diamond cubic Si [Fd-3m], Se on Si's site next to interstitial O, net spin 0 μB at charge +2 and 1 μB at charge +1
functional: r²SCAN
remark: such barriers missed their lab check, and real ones can be far lower
Marcus activation energy for electron capture by the defect in charge state +2: 1.37 eV
classical barrier for hole capture at charge state +1 (configuration-coordinate diagram): 0.31 eV
hole capture barrier from Marcus theory (initial charge state +1): 0.33 eV

monoclinic HfO2, Mn incorporated on the Hf sublattice, spin magnetic moments of 3 and 4 μB in charge states 0 and -1, respectively
functional: DD-r2SCAN
remark: such barriers missed their lab check, and real ones can be far lower
Marcus activation energy for electron capture by the defect in charge state 0: 1.74 eV